Simulation summary

compound	symmetry	method	density of states within about 0.2 eV of the Fermi energy [states/eV per atom]
NiIr2	P-3m1	PBEsol+SOC	1.320